Computed values

With LAK on r2SCAN geometries, we obtain for an O atom (bonded to 1 Ga and 3 Zn; 3.58 Å from the defect) at interstitial H (charge +1; as a hydroxyl; nearest metals Zn at 2.5 Å, Ga at 2.7 Å, In at 2.8 Å, Zn at 3.0 Å and Zn at 3.1 Å) in amorphous In-Ga-Zn oxide (In:Ga:Zn = 1:3:6) (remark: such values missed their lab check; a learned potential made the glass; the sign means little, as η is near 1) a quadrupole coupling C_Q of ¹⁷O of 2.64 MHz.
Calculations on the gas-phase reaction SiClI3 + HI → SiI4 + HCl with ωB97X-D3(BJ) yield an activation entropy at 298 K and 1 bar (from separated reactants, singlet path) of -146.3 J/(mol K) and a zero-point contribution to the activation enthalpy (from separated reactants, singlet path) of -0.5 kJ/mol.
Calculations on Ru(dmbd)(CO)3 adsorbed on Ru(10-15) (dmbd: 2,3-dimethylbutadiene) with rev-vdW-DF2 yield a zero-point energy change on adsorption of -0.09 eV, a net Bader charge on the adsorbate of -1.15 e and a work function change on adsorption (one adsorbate per 1.69 nm²) of -0.32 eV.
Calculations on the reaction SiCl4 → SiCl3* + Cl* (dissociative adsorption) on bare (101) surface of anatase TiO2 (in-plane supercell area of 1.16 nm²) with transition-state theory on rev-vdW-DF2//r2SCAN+rVV10 (remark: r2SCAN+rVV10 missed its lab check on barriers; a barrierless path may exist) yield a log10 of the rate of crossing the barrier in s⁻¹ (from the gas at 1 Torr, per free site, 100 °C) of 4.1, a log10 of the rate of crossing the barrier in s⁻¹ (from the gas at 1 Torr, per free site, 200 °C) of 3.5, a log10 of the rate of crossing the barrier in s⁻¹ (from the gas at 1 Torr, per free site, 300 °C) of 3.1, a log10 of the rate of crossing the barrier in s⁻¹ (from the gas at 1 Torr, per free site, 400 °C) of 2.9, a log10 of the rate constant of crossing the barrier in s⁻¹ (from the adsorbed state, 100 °C) of 8.7 and a log10 of the rate constant of crossing the barrier in s⁻¹ (from the adsorbed state, 200 °C) of 9.4.
With HSE06 on r2SCAN geometries, we obtain for the recoil ejection of Hf from the surface of a-HfO2 with each replaced O exchanged for 2 Br, 0.8 per nm², starting from the bare surface (outward normal recoil of Hf (5 Hf-O, 1 Hf-Br surface bonds, depth 1.65 Å below the top atom), cell area 1.19 nm², 0 K) (remark: not checked against measurements; a learned potential made the glass) a frozen-atom removal energy (to take neutral Hf far away with every atom frozen) of 23.52 eV.
Calculations on an O atom (neighbours Ga at 1.84 Å (which has 4 O), Zn at 1.90 Å (3 O), Zn at 2.13 Å (4 O), In at 2.37 Å (6 O); 3.01 Å from the defect) at an O vacancy (charge +2; the missing O was bonded to 1 In, 1 Ga and 1 Zn; nearest metals Zn at 2.4 Å, In at 2.9 Å, Ga at 3.2 Å, Ga at 3.3 Å and Ga at 3.4 Å) in amorphous mixed oxide of indium, gallium and zinc in the atomic proportions 1:3:2 with r2SCAN with half a core hole (remark: such values missed their lab check; a learned potential made the glass) yield a shift of the onset of the O K-edge absorption (relative to the same atom without the defect) of -0.11 eV and a shift of the centroid of the O K-edge absorption (relative to the same atom without the defect) of 0.09 eV.
With RPBE, we obtain for Ge at the Σ5 (001) twist boundary in face-centred cubic Ir (one impurity atom per 0.74 nm²) (remark: only its sign in r2SCAN was checked against measurements) a Rice-Wang change in the work of separation per solute atom (negative if embrittling) (solute left where the cleavage finds it) of -1.14 eV.
With HSE06 ΔSCF on r2SCAN geometries, we obtain for an In atom (neighbours O at 2.15, 2.16, 2.16 and 2.23 Å; H at 1.68 Å; nearest metal Ga at 2.87 Å; 1.68 Å from the defect) at an O vacancy holding one H (charge -1; as H on metal; the missing O was bonded to 1 In and 2 Ga; nearest metals Ga at 1.4 Å, Ga at 1.6 Å, In at 2.4 Å, Ga at 2.9 Å and Ga at 3.4 Å) in amorphous oxide of In and Ga in the atomic ratio 1:5 (remark: not checked against measurements; a learned potential made the glass; metals trap two of the electrons, and in HSE06 such forms are almost never as stable as charge +1; without the cell's charged background, about 0.2 eV higher per unit of positive charge) a core-level In 3d binding-energy shift (relative to its element's mean in the defect-free film) of -0.41 eV.
With HSE, we obtain for O-site B (B_O) in monoclinic WO3 (P2_1/c) (4e Wyckoff site, 2 W neighbours, mean distance 1.91 Å) (remark: a lower state may be missing; a less sure level; may be too shallow; an unsure finite-size correction; the host's gap is unsure) a transition level below conduction band (+5/+4) of 0.35 eV.
With r2SCAN+rVV10, we obtain for t-phase ZrO2 (space group P42/nmc) with 3.12 cation% Zn and 3.12 cation% Mo (zero external stress, random alloy modelled by one Zr30ZnMoO64 SQS) (remark: this method missed its lab check) an energy relative to the polar Pca21 phase of 6.1 meV per formula unit.
With r²SCAN, we obtain for an O atom (bonded to 2 In and 1 Ga at 1.85 to 2.16 Å) in amorphous oxide of In and Ga in the atomic ratio 2:1 (sample 3, generated by quenching, no defect introduced) (remark: such values missed their lab check; a learned potential made the glass) a quadrupole coupling C_Q of ¹⁷O of 5.06 MHz and a field-gradient asymmetry η of 0.09.
With r²SCAN, we obtain for Se on As's site next to a vacancy of As in zinc-blende GaAs (F-43m) (net spin 0 μB at charge 0 and 1 μB at charge -1) (remark: one charge is never the lowest (negative U); the same atoms are lower as another defect; it has rearranged away from the named sites; this method missed its lab check) a transition level above valence band (0/-1) of 0.45 eV and a transition level below conduction band (0/-1) of 0.51 eV.
With r²SCAN, we obtain for C substituting for Si at the metastable form of the coincidence interface of Si-terminated NiSi2(111) with O-terminated α-quartz SiO2(0001) (solute replacing Si, d = 2.0 Å from the interface plane, solute density 1/0.88 nm⁻², coincidence cell 7:4, twist 19.1°, ε(SiO2) = 2.4%, 2.4%) (remark: not checked against measurements; an idealized interface, with no sites tried inside the SiO2; the partner has distorted; the clean interface may be only metastable) a segregation energy from its most stable form, off the lattice sites beside an empty Si site, in bulk NiSi2 (negative if bound) of -0.70 eV.
Calculations on the etch step F2(g) → F (on a further Si) + F (on its neighbour Si), with the surface's Si-Si and Si-Si parted, and Si-Si formed (the first reaction of F2 near the Si-Si back bond of (*Si)2(*SiH)SiH) on Si(100)-(2×1), with one H on each dimer atom (1.18 nm² cell) with HSE06-D3(BJ)//r2SCAN+rVV10 (remark: not checked against measurements) yield a reaction energy (from the separated reactants to the product) of -5.71 eV.
With transition-state theory on RPBE with r2SCAN+rVV10's prefactor, we obtain for a single Mg atom adsorbed on Al(110) (remark: the same calculation in r2SCAN+rVV10 missed its lab check on barriers; the prefactor is assumed, and may be tenfold off) a rate per path of exchange with a surface atom (25 °C) of 1.5e+08 s⁻¹, a rate per path of exchange with a surface atom (100 °C) of 1.2e+09 s⁻¹, a rate per path of exchange with a surface atom (250 °C) of 1.2e+10 s⁻¹ and a rate per path of exchange with a surface atom (400 °C) of 4.2e+10 s⁻¹.
Calculations on a surface S atom (bonded to 2 H and Zn; donating an H bond to Cl, donating an H bond to S; level with the adsorbate-free surface's top heavy atom) beside reacted HCl (split into Cl (on Zn) and H (on S)) on zinc-blende ZnS(110) with one H2S per outermost Zn, two thirds intact and one third as SH + H (θ = 0.82 nm⁻²) with r2SCAN+rVV10 (remark: the surface is metastable, as it has a lower form; other products may be lower) yield a shortest bond length S-H of 1.36 Å, a longest bond length S-H of 1.39 Å, a bond length S-Zn of 2.43 Å, a hydrogen-bond length from H to its acceptor (donated to S) of 2.62 Å and a hydrogen-bond length from H to its acceptor (donated to Cl) of 2.11 Å.